Computed values

crystal  symmetry  case  functional  remark  substitution energy [eV]
powellite (calcium molybdenum oxide)  -  substitutional chromium impurity at the calcium site, 1 in 4  HSE  -  4.26
Cr$_{3}$Ge  No. 223  substitutional lead impurity at the chromium site, 1 in 24  SevenNet-0 (machine-learned potential)  -  4.25
Co$_{4}$LaB  No. 191  substitutional barium impurity at the lanthanum site (20-fold site), 1 in 6  SOGGA  doubtful: it includes the strain energy of another functional's geometry  2.10
CdI2-type silicon(IV) sulfide  No. 164  substitutional copper impurity at the silicon site, 1 in 9  LDA  doubtful: it includes the strain energy of another functional's geometry  2.29
CuAlTe2  I-42d  Be substituting for Al, 1 in 8  r²SCAN  doubtful  0.68
La$_{2}$CaO$_{4}$  No. 227  substitutional sulfur impurity at the oxygen site, 1 in 32  r²SCAN  doubtful  2.11
A15 Nb3Al  Pm-3n  As substituting for Nb, 1 in 24  AM05  doubtful: it includes the strain energy of another functional's geometry  -0.64
PtPd3Ga4  R3  Co substituting for Pd, 1 in 12  HSE  -  2.25
HfNb2C3  P-3m1  Ta substituting for Nb, 1 in 8  HSE  -  -0.17
cubic Laves phase Cr$_{2}$Ti  -  substitutional silicon impurity at the chromium site, 1 in 16  optB86b-vdW  doubtful: it includes the strain energy of another functional's geometry  -1.18
InGa2AsSb2  P3m1  Si substituting for Ga (site 2 of 4), 1 in 12  WC  doubtful: it includes the strain energy of another functional's geometry  1.06
ordered InP$_{0.5}$As$_{0.5}$  No. 160  substitutional carbon impurity at the phosphorus site (site 1 of 4), 1 in 12  HSE  doubtful: it includes the strain energy of another functional's geometry  3.92
Zr$_{2}$BiNaO$_{6}$  No. 146  substitutional nitrogen impurity at the oxygen site (4-fold site), 1 in 18  MACE-MPA-0 (machine-learned potential)  -  4.79
ordered GaSe$_{0.5}$S$_{0.5}$  -  substitutional iodine impurity at the selenium site in a sheet, 1 in 8  r²SCAN  -  1.90
TaS2  R-3m  Sb substituting for Ta, 1 in 8  LDA  doubtful: it includes the strain energy of another functional's geometry  3.99
BiInAg$_{4}$  No. 216  substitutional tin impurity at the indium site, 1 in 4  LAK  doubtful: it includes the strain energy of another functional's geometry  0.41
C15 Cr$_{2}$Ta  -  substitutional manganese impurity at the chromium site, 1 in 16  rSCAN  doubtful: it includes the strain energy of another functional's geometry  0.06
L12 Co$_{3}$V  -  substitutional gold impurity at the cobalt site, 1 in 24  r²SCAN+rVV10  -  0.95
AgPt$_{4}$La  No. 216  substitutional gold impurity at the silver site, 1 in 4  LDA  -  -0.04
ZrP$_{2}$S$_{6}$  No. 84  substitutional lead impurity at the phosphorus site, 1 in 8  SevenNet-0 (machine-learned potential)  -  1.43
A15 RhNb$_{3}$  -  substitutional tungsten impurity at the niobium site, 1 in 24  MACE-MPA-0 (machine-learned potential)  -  0.49
Ti2Pd3In  P-3m1  Sc substituting for Ti (next to 3 In, 8 Pd and 3 Ti), 1 in 12  GAM  -  -0.79
rock-salt stannous selenide  -  substitutional beryllium impurity at the tin site, 1 in 27  HSE  doubtful: it includes the strain energy of another functional's geometry  0.19
PtTiS$_{2}$Se$_{2}$  No. 6  substitutional iodine impurity at the selenium site (next to 1 Pt and 2 Ti), 1 in 8  HSE  doubtful: it includes the strain energy of another functional's geometry  0.61
Sn$_{3}$Ge$_{4}$  No. 2  substitutional thallium impurity at the tin site (site 3 of 3), 1 in 12  GGA-PBEsol  -  0.70
Ga$_{3}$IrSc$_{3}$  No. 12  substitutional mercury impurity at the gallium site (next to 1 Ga and 3 Ir), 1 in 18  HSE  -  1.31
wurtz-stannite Cu$_{2}$MgSiS$_{4}$  -  substitutional lead impurity at the silicon site, 1 in 4  GGA-PBEsol  -  2.22
BaSbAs  No. 11  substitutional lanthanum impurity at the barium site, 1 in 8  r²SCAN+SOC  doubtful: it includes the strain energy of another functional's geometry  -0.38
RuLa$_{2}$Ca$_{2}$  No. 10  substitutional iridium impurity at the ruthenium site, 1 in 6  MS-PBEl  doubtful: it includes the strain energy of another functional's geometry  -0.95
BiSn$_{3}$Cu$_{4}$  No. 25  substitutional cadmium impurity at the bismuth site, 1 in 4  r²SCAN  -  -0.23
Cs$_{3}$PoSe  No. 174  substitutional antimony impurity at the polonium site (site 2 of 2), 1 in 6  GGA-PBEsol  -  2.16
Al$_{2}$Rh$_{6}$B  No. 225  substitutional indium impurity at the aluminum site, 1 in 8  optB88-vdW  doubtful: it includes the strain energy of another functional's geometry  0.98